Computed values

## BaNiO3-type TiBaSe3
r2SCAN+rVV10 results
magnetic moment: 0.00 μB/atom

## Zr4N3 [C2/m]
r2SCAN results
E_f: -1.71 eV atom⁻¹